Calculated properties

F2(ads) on clean W(110), coverage 0.88 per nm², reacted: split into 2 × F (on W), 1 F-F bond opened; r2SCAN+rVV10; adsorption energy contribution from nonlocal vdW correlation: -0.17 eV